Task: estimate the r2SCAN molecular dynamics result for the recoil ejection of N from the surface of N-modified Cu(110) (5.6 N nm⁻² added to the bare surface) (one trajectory with 5.747 eV imparted along the outward normal to the topmost atom, N, held to the surface by 4 N-Cu bonds, 0.72 nm² surface cell at 0 K).
Answer: instantaneous restoring force experienced by N at time 6.21 fs 2.99 eV/Å, instantaneous restoring force experienced by N at time 13.36 fs 3.54 eV/Å, instantaneous restoring force experienced by N at time 21 fs 2.82 eV/Å, instantaneous restoring force experienced by N at time 34.05 fs 1.05 eV/Å, instantaneous restoring force experienced by N at time 50.71 fs 0.58 eV/Å and instantaneous restoring force experienced by N at time 73.17 fs 0.24 eV/Å